Computed values

r2SCAN+SOC predicts that a substitutional Sn impurity at the Ga site (next to 4 As) in In2GaAs2Sb (Pmm2, no. 25) (1 in every 4 substituted) (remark: doubtful: it includes the strain energy of another functional's geometry) has a substitutional energy of 0.97 eV.